Simulation summary

According to HSEsol, Mn5FeGeGa [Amm2] has a calculated energy gap of 0.00 eV.
According to rev-vdW-DF2, palladium gallium telluride (Pd8GaTe2) [P-1] (remark: doubtful: it includes the strain energy of another functional's geometry) has an enthalpy of formation of -0.25 eV per atom.
At the AM05 level, Al(P)× in B8 aluminum phosphide (cell size N_atoms = 72) shows a density of states within about 0.4 eV of the Fermi energy of 0.151 states/eV per atom.
At the r²SCAN level, the (1 1 0) surface of vanadium gallium oxide (VGaO3) [Cmcm] (9.0 Å thick) (remark: not the ground state; doubtful: the cell's symmetry or starting geometry may have kept it from a lower structure) shows an electron affinity (EA) of 5.22 eV.